First-principles data

According to r2SCAN, the (100) surface plane of CuBaSF (P4/nmm, tetragonal) (8.1 Å film) has an electron affinity of 1.6 eV.
According to vdW-DF3-opt1, CsF2 (I4/mmm, tetragonal) (remark: doubtful: it includes the strain energy of another functional's geometry) has an energy of formation of -2.0 eV per atom.
At the HSE06 level, Li3NpO4 (Fmmm) (remark: doubtful: the run may have ended in a false, metastable or unconverged electronic or spin state) shows a calculated widest gap near the Fermi level of 1.270 eV and a calculated gap between filled and empty levels of 0.000 eV.
At the r2SCAN level, the (001) surface plane of SnCu8 (I4/mmm, tetragonal) (7.4 Å film) shows a surface energy of 1.4 J/m².
According to LDA, SnRhZrLi (F-43m, cubic) has a mean electronic relative permittivity of 18.26, a long-wavelength refractive index (mean over directions) of 4.273 and a birefringence (extraordinary less ordinary index) of 0.000.
According to r2SCAN+rVV10, neutral In on the Ga site (10-fold site) in Ga8InAg6 (R-3, rhombohedral) (30-atom cell) (remark: doubtful) has a density of states within about 0.4 eV of the Fermi level of 0.263 states/eV per atom.
According to r2SCAN+rVV10, In substituting for S (site 1 of 3) in HfS3 (P21/m) (4.17% In) has a lattice constant a of 5.057 Å, a lattice constant b of 3.577 Å, a lattice constant c of 9.300 Å, a mean distance from the doped site to its nearest neighbour of 2.666 Å and a change in volume per atom of 2.619 %.
According to r2SCAN, Al3Ga4Ag (P-1, triclinic) has a density of states within about 0.4 eV of the Fermi level of 0.374 states/eV per atom.
According to r2SCAN, Si substituting for Zn in ZnWO4 (P2/c) (1 in 4) has a net spin moment of the cell of 2 μB and a largest spin moment on one atom of 0.420 μB.
At the optB88-vdW level, the (110) surface plane of GaInYLa (F-43m, cubic) (7.9 Å film) (remark: doubtful: it includes the strain energy of another functional's geometry) shows a surface energy of 1.0 J/m².
At the r2SCAN level, the (100) surface of Rh4Ni5 (I4/mmm) (3.9 Å film) shows a surface energy of 2.4 J/m².
According to DD-r2SCANH, NiAs-type BaO (P63/mmc, hexagonal) has a calculated widest gap near the Fermi level of 4.759 eV and a calculated gap between filled and empty levels of 4.759 eV. Experimentally, BaO (Fm-3m) has a band gap of 4.2 eV (single crystal).
At the HSE06 level, the (100) surface plane of AlPd2 (I4/mmm, tetragonal) (13.2 Å film) shows a work function of 4.3 eV.
At the HSE06 level, ScTi2Ru3 (P4/mmm) shows a density of states within about 0.2 eV of the Fermi level of 0.275 states/eV per atom.
At the PBEsol level, Ni5PdFe6 (Cmmm, orthorhombic) shows a bulk modulus of 209 GPa.
At the r2SCAN level, Al4NiCuPt4Ru6 (I4/mmm, tetragonal) shows a calculated band gap of 0.0 eV.